Computed values

Within LDA, ordered LiGa₀.₅Al₀.₅O₂ in I-4 is found to have a volume of 10.0 Å³ per atom. Fr1 I2 K2 O1 Rb1 in I4mm was studied in r2SCAN, where its volume equals 39.8 Å³ per atom.